First-principles data

[PBEsol at r2SCAN's lattice] diamond cubic Si (Fd-3m), C on Si's site, charge 0, Td symmetry: mean C–Si distance over 4 neighbors of the defect C atom in a 64-site cell with one k-point = 2.017 Å